Simulation summary

Crystal & Symmetry & Functional & Result \\
\hline
C14H14Br2N4Pb & P2/c & r2SCAN+rVV10 shifted to the HSE06 gap & n$_{∞}$ 1.83; clamped-ion dielectric permittivity ε(∞) 3.35; refractive index at a wavelength of 589 nm 1.91; birefringence Δn at long wavelengths 0.315; birefringence value (Δn) at λ = 589 nm 0.412; Abbe number 12 \\
Ti$_{2}$MgO$_{4}$ & Imma & r2SCAN+U shifted to the HSE06 gap & n$_{∞}$ 2.13; clamped-ion dielectric permittivity ε(∞) 4.52; refractive index at a wavelength of 589 nm 2.33; birefringence Δn at long wavelengths 0.060; birefringence value (Δn) at λ = 589 nm 0.106; absorption threshold for vertical transitions at α = 1 μm⁻¹ 2.37 eV \\
AgBiOSe & P4/nmm & r2SCAN shifted to the HSE06 gap & n$_{∞}$ 3.19; clamped-ion dielectric permittivity ε(∞) 10.2; refractive index at a wavelength of 589 nm 3.86; birefringence Δn at long wavelengths 0.119; birefringence value (Δn) at λ = 589 nm 0.276; absorption threshold for vertical transitions at α = 1 μm⁻¹ 1.42 eV \\
InMgCl$_{3}$ & Pnma & r2SCAN+rVV10 shifted to the HSE06 gap & n$_{∞}$ 2.04; clamped-ion dielectric permittivity ε(∞) 4.16; refractive index at a wavelength of 589 nm 2.16; birefringence Δn at long wavelengths 0.117; birefringence value (Δn) at λ = 589 nm 0.243; absorption threshold for vertical transitions at α = 1 μm⁻¹ 2.69 eV \\
AlMgRbF$_{6}$ & Imma & r2SCAN shifted to the HSE06 gap & n$_{∞}$ 1.38; clamped-ion dielectric permittivity ε(∞) 1.89; refractive index at a wavelength of 589 nm 1.38; birefringence Δn at long wavelengths 0.004; birefringence value (Δn) at λ = 589 nm 0.004; Abbe number 130 \\
VFrN$_{2}$ & Fd$\bar{3}$m & r2SCAN shifted to the HSE06 gap & n$_{∞}$ 3.34; clamped-ion dielectric permittivity ε(∞) 11.2; refractive index at a wavelength of 589 nm 3.13; absorption threshold for vertical transitions at α = 1 μm⁻¹ 1.25 eV; calculated absorption onset energy minus bandgap 0.02 eV; absorption threshold for vertical transitions at α = 10 μm⁻¹ 1.49 eV \\
Mg2V3O8 & C2/m & r2SCAN+U shifted to the HSE06 gap & n$_{∞}$ 2.20; clamped-ion dielectric permittivity ε(∞) 4.83; refractive index at a wavelength of 589 nm 2.32; birefringence Δn at long wavelengths 0.344; birefringence value (Δn) at λ = 589 nm 0.437; absorption threshold for vertical transitions at α = 1 μm⁻¹ 2.80 eV \\
Ce$_{3}$LiSiS$_{7}$ & P6$_{3}$ & r2SCAN shifted to the HSE06 gap & n$_{∞}$ 2.31; clamped-ion dielectric permittivity ε(∞) 5.34; refractive index at a wavelength of 589 nm 2.39; birefringence Δn at long wavelengths 0.001; birefringence value (Δn) at λ = 589 nm 0.005; Abbe number 20 \\
Cs$_{3}$GdP$_{2}$O$_{8}$ & P2$_{1}$ & r2SCAN shifted to the HSE06 gap & n$_{∞}$ 1.62; clamped-ion dielectric permittivity ε(∞) 2.62; refractive index at a wavelength of 589 nm 1.63; birefringence Δn at long wavelengths 0.007; birefringence value (Δn) at λ = 589 nm 0.007; Abbe number 66 \\
C$_{5}$H$_{5}$AgClN$_{5}$O$_{4}$ & P$\bar{1}$ & r2SCAN+rVV10 shifted to the HSE06 gap & n$_{∞}$ 1.81; clamped-ion dielectric permittivity ε(∞) 3.27; refractive index at a wavelength of 589 nm 1.85; birefringence Δn at long wavelengths 0.363; birefringence value (Δn) at λ = 589 nm 0.412; Abbe number 25 \\
ThTl$_{2}$Li$_{2}$S$_{4}$ & C2/m & r2SCAN shifted to the HSE06 gap & n$_{∞}$ 2.52; clamped-ion dielectric permittivity ε(∞) 6.33; refractive index at a wavelength of 589 nm 2.72; birefringence Δn at long wavelengths 0.107; birefringence value (Δn) at λ = 589 nm 0.152; Abbe number 9.5 \\
AlKSiS$_{4}$ & I$\bar{4}$ & r2SCAN+rVV10 shifted to the HSE06 gap & n$_{∞}$ 2.01; clamped-ion dielectric permittivity ε(∞) 4.05; refractive index at a wavelength of 589 nm 2.07; birefringence Δn at long wavelengths 0.105; birefringence value (Δn) at λ = 589 nm 0.114; Abbe number 24 \\
Cd$_{2}$Rb$_{2}$Te$_{2}$S & C2/m & r2SCAN+rVV10 shifted to the HSE06 gap & n$_{∞}$ 2.32; clamped-ion dielectric permittivity ε(∞) 5.37; refractive index at a wavelength of 589 nm 2.54; birefringence Δn at long wavelengths 0.102; birefringence value (Δn) at λ = 589 nm 0.180; absorption threshold for vertical transitions at α = 1 μm⁻¹ 2.53 eV \\
C24H42As2Br2Pd & P-1 & r2SCAN+rVV10 shifted to the HSE06 gap & n$_{∞}$ 1.80; clamped-ion dielectric permittivity ε(∞) 3.23; refractive index at a wavelength of 589 nm 1.85; birefringence Δn at long wavelengths 0.135; birefringence value (Δn) at λ = 589 nm 0.175; Abbe number 18 \\
InPO$_{4}$·H$_{2}$O & P$\bar{1}$ & r2SCAN shifted to the HSE06 gap & n$_{∞}$ 1.65; clamped-ion dielectric permittivity ε(∞) 2.73; refractive index at a wavelength of 589 nm 1.67; birefringence Δn at long wavelengths 0.025; birefringence value (Δn) at λ = 589 nm 0.025; Abbe number 68 \\
NpO$_{2}$H$_{2}$Cl & P2$_{1}$/m & r2SCAN shifted to the HSE06 gap & n$_{∞}$ 1.86; clamped-ion dielectric permittivity ε(∞) 3.47; refractive index at a wavelength of 589 nm 1.89; birefringence Δn at long wavelengths 0.055; birefringence value (Δn) at λ = 589 nm 0.065; Abbe number 37 \\
RbErSeO$_{3}$Cl$_{2}$ & P2$_{1}$/c & r2SCAN shifted to the HSE06 gap & n$_{∞}$ 1.66; clamped-ion dielectric permittivity ε(∞) 2.75; refractive index at a wavelength of 589 nm 1.68; birefringence Δn at long wavelengths 0.050; birefringence value (Δn) at λ = 589 nm 0.053; Abbe number 45 \\
KMnW$_{2}$O$_{8}$ & C2/m, monoclinic & r2SCAN+U shifted to the HSE06 gap & n$_{∞}$ 1.82; clamped-ion dielectric permittivity ε(∞) 3.31; refractive index at a wavelength of 589 nm 1.86; birefringence Δn at long wavelengths 0.044; birefringence value (Δn) at λ = 589 nm 0.049; Abbe number 31 \\
ordered Rb$_{2}$Se$_{0.5}$S$_{0.5}$ & R$\bar{3}$m & r2SCAN+rVV10 shifted to the HSE06 gap & n$_{∞}$ 1.80; clamped-ion dielectric permittivity ε(∞) 3.24; refractive index at a wavelength of 589 nm 1.89; birefringence Δn at long wavelengths 0.001; birefringence value (Δn) at λ = 589 nm 0.001; Abbe number 11 \\
C$_{7}$H$_{6}$BNO$_{2}$ & Fdd2 & r2SCAN+rVV10 shifted to the HSE06 gap & n$_{∞}$ 1.82; clamped-ion dielectric permittivity ε(∞) 3.32; refractive index at a wavelength of 589 nm 1.88; birefringence Δn at long wavelengths 0.337; birefringence value (Δn) at λ = 589 nm 0.400; Abbe number 18 \\
MnLiNaCl$_{6}$ & P312 & r2SCAN+U shifted to the HSE06 gap & n$_{∞}$ 2.01; clamped-ion dielectric permittivity ε(∞) 4.02; refractive index at a wavelength of 589 nm 2.30; birefringence Δn at long wavelengths 0.055; birefringence value (Δn) at λ = 589 nm 0.144; absorption threshold for vertical transitions at α = 1 μm⁻¹ 2.29 eV \\
PaNaCl$_{5}$ & C2/c & r2SCAN+rVV10 shifted to the HSE06 gap & n$_{∞}$ 1.66; clamped-ion dielectric permittivity ε(∞) 2.74; refractive index at a wavelength of 589 nm 1.68; birefringence Δn at long wavelengths 0.055; birefringence value (Δn) at λ = 589 nm 0.059; Abbe number 43 \\
V4O5F7 & P1 & r2SCAN+U shifted to the HSE06 gap & n$_{∞}$ 1.92; clamped-ion dielectric permittivity ε(∞) 3.68; refractive index at a wavelength of 589 nm 2.01; birefringence Δn at long wavelengths 0.492; birefringence value (Δn) at λ = 589 nm 0.551; Abbe number 9.4 \\
Sr2ZnSbP & Cmc21 & r2SCAN+rVV10 shifted to the HSE06 gap & n$_{∞}$ 2.93; clamped-ion dielectric permittivity ε(∞) 8.58; refractive index at a wavelength of 589 nm 3.71; birefringence Δn at long wavelengths 0.242; birefringence value (Δn) at λ = 589 nm 0.486; absorption threshold for vertical transitions at α = 1 μm⁻¹ 1.96 eV \\